DFT results

According to r2SCAN with HSE06's shift, amorphous Si-N-O (24 at.% N and 6 at.% O, balance Si, 2.441 g/cc) (remark: a learned potential made the glass; this method failed a lab check: refractive index) has a n (λ = 633 nm) of 3.232.
According to r2SCAN+rVV10, amorphous Te-Se-Ge (37 at.% Se and 19 at.% Ge, balance Te) (remark: a learned potential made the glass) has a ρ of 4.876 g/cm3, a Young's modulus of elasticity of 16.4 GPa, an average CN of 2.44, an average bond length of 2.547 Å and a formation energy relative to the pure elements of -0.0449 eV per atom.
At the r²SCAN level, amorphous aluminum lanthanum hafnium oxide (Al0.46La0.36Hf0.18O1.59) (remark: a learned potential made the glass) shows an ε(0) of 15.6.
At the r2SCAN+rVV10 level, amorphous titanium tantalum niobium tellurium oxide (Ti0.48Ta0.25Nb0.07Te0.2O2.16) (remark: a learned potential made the glass) shows a ρ of 5.391 g/cm3, a Young's modulus of elasticity of 78.3 GPa, an average cation coordination number of 5.22, an average bond length of 1.941 Å and a formation energy relative to the pure elements of -2.75 eV per atom.